Calculated properties

With HSE06+D3(BJ), we obtain for a sheet of HfZrSe2Te2 in Pm (4 layers) (remark: doubtful: this k-mesh is coarse for a metal) a valence band maximum below the vacuum level of 5.11 eV.
With optB86b-vdW, we obtain for the (100) surface of orthorhombic Mg2TaN3 in Cmc2_1 (15.2 Å film) a valence band maximum below the vacuum level of 4.91 eV.
With LDA, we obtain for the (110) surface of monoclinic barium metatantalate in C2/m (14.3 Å film) a valence band maximum below the vacuum level of 6.69 eV.
Calculations on the (010) surface of monoclinic In2Ga2As3Sb in Cm (10.6 Å film) with HSEsol yield a valence band maximum below the vacuum level of 5.22 eV.
Calculations on the (111) surface of vacancy-ordered double perovskite cesium hafnium bromide (6.2 Å film) with LDA yield a valence band maximum below the vacuum level of 6.52 eV.
With r²SCAN+D3(BJ), we obtain for a 2D form of monoclinic Hf3Zr2S6Te4 in Cm (2 layers) a valence band maximum below the vacuum level of 5.00 eV.
With HSE06+D3, we obtain for a sheet of AsS2 in C2 (1 layer) a valence band maximum below the vacuum level of 6.32 eV.
With PBEsol, we obtain for a film with its surfaces parallel to the (001) planes of Ba2CuP2O8 (about 13 Å thick) (remark: not the ground state) a valence band maximum below the vacuum level of 5.00 eV.
Calculations on the (010) surface of orthorhombic CdZnS2 in Pmc2_1 (13.8 Å film) with HISS yield a valence band maximum below the vacuum level of 6.83 eV.
Calculations on a neutral missing bromine atom (v_Br) in a sheet of YFBr2 (36-atom cell) with r²SCAN+rVV10 (remark: doubtful) yield a valence band maximum below the vacuum level of 3.85 eV.
With LDA, we obtain for a 2D form of monoclinic PtSe2Br2 in C2/m (3 layers) a valence band maximum below the vacuum level of 6.05 eV.
Calculations on the (11-20) surface of InGa3N2As2 in R3m (7.2 Å film) with HSE06 yield a valence band maximum below the vacuum level of 5.21 eV.
With HSE06, we obtain for the (010) surface of orthorhombic Tl3ClBr2 in Immm (13.0 Å film) a valence band maximum below the vacuum level of 5.95 eV.
With HSE06, we obtain for a film with its surfaces parallel to the (111) planes of molybdenum dioxide (about 8 Å thick, with Se for the outermost O) (remark: doubtful: the run may have ended in a false, metastable or unconverged electronic or spin state) a valence band maximum below the vacuum level of 5.61 eV.
Calculations on the (010) surface of TeO2 in Fdd2 (7.9 Å film) with r2SCAN yield a valence band maximum below the vacuum level of 6.45 eV.
With HISS, we obtain for Cu substituting for Pt (next to 6 S) in a sheet of Pt3SeS5 (1 in 9) (remark: doubtful) a valence band maximum below the vacuum level of 6.76 eV.